First-principles data

| Crystal | Space group | Case | Method | Remark | ω_max(Γ) [1/cm] |
|---|---|---|---|---|---|
| monoclinic C8H5NiS5 | P2_1 | at p = 3 GPa | r²SCAN+D3(BJ) | without LO-TO splitting | 3281 |